1. hexagonal B6MoTi2 (space group P6/mmm): MACE-MPA-0 (machine-learned potential) bulk modulus 291 GPa
2. tetragonal CsInS2 (space group I4/mcm): r²SCAN hole conductivity effective mass (directional harmonic mean) 0.823 m_e